With HSE, we obtain for the Mg self-interstitial (Mg_i) in cubic MgTe [F-43m] (remark: further charges may be stable) a (2+/+) thermodynamic transition level above the valence band edge of 2.47 eV, a (2+/+) thermodynamic transition level below the conduction band edge of 0.86 eV, a (+/0) thermodynamic transition level above the valence band edge of 2.70 eV and a (+/0) thermodynamic transition level below the conduction band edge of 0.63 eV.

With PBE0, we obtain for the Y-N pair (Y_La–N_O) in A-type La2O3 (remark: the host may rearrange around N_O–Y_La(+3); the host may rearrange around N_O–Y_La(+2)) a (3+/2+) thermodynamic transition level above the valence band edge of 2.10 eV.